Computed values

gas-phase ion-pair dissociation e⁻ + AsF2 → AsF⁺ + F⁻ + e⁻
functional: ωB97M-V//ωB97X-D3(BJ)
remark: not checked against measurements
Eth (thermochemical, 0 K): 10.48 eV

H_i in a-Ga-Zn-O (Ga:Zn = 5:1)
functional: r2SCAN
remark: a learned potential made the glass; not checked against measurements; some of its traps are shallow in r2SCAN, and may ionise in a larger cell
between-site standard deviation of EOH − E_hydride (charge state -1, OH adjacent to two trapped electrons): 0.31 eV

H-terminated Si(110) (one H per top-layer Si atom), Hf atom (in Cl3Hf; bonded to 3 Cl, and to Si of the surface) of the adsorbed product of the step Si-H* + HfCl4 → Si-HfCl3* + HCl, adsorbed at an areal density of 0.80/nm²
functional: r2SCAN ΔSCF on r2SCAN+rVV10 geometries
remark: not checked against measurements; the product may have lower forms; less sure for a transition metal in a compound
initial-state component of the Hf 4f7/2 binding energy shift with respect to Hf coordinated by 4 Cl atoms in gaseous HfCl4: -0.42 eV

fluorinated α-Al2O3(0001) with 15.3 F/nm², reaction Al(hfac)2* + F* → Al vacancy + AlF(hfac)2(g) at a top Al atom (originally bonded to 3 O and 3 F), 1.37 nm² surface cell
functional: HSE06-D3(BJ)//r2SCAN+rVV10
remark: not checked against measurements
desorption energy (E_des) of the etch product: 1.72 eV